Simulation summary

* InAlNAs [Pmm2]: r2SCAN ρ 5.253 g/cm3, ⟨d$_{NN}$⟩ 2.144 angstrom, unit-cell parameter a 3.447 angstrom, b 3.914 angstrom, c 5.407 angstrom, average N-site bond length (4 nearest neighbors) 2.101 angstrom